DFT results

Compound, Space group, Theory, Remark, Mean electron mass [electron masses]
FrCsTeCl6, F-43m, DFT-PBEsol, -, 0.63
Zn3CdHg2O6, Cm, DFT-r2SCAN, -, 0.24
Y2CdZnAs2O2, P-4m2, r²SCAN+D3(BJ)-ATM, -, 1.32
AgCdAlTe3, Cm, HISS+SOC, -, 0.14
Sr2Nb2O7 (strontium pyroniobate), C2/m, HSE03, doubtful, 2.03
CsKNaI3, C2/m, DFT-r2SCAN, -, 0.34
BaBF5, Pmn21, r²SCAN+SOC, -, 0.60
Cd2SeS, Pmc21, DFT-r2SCAN, -, 0.12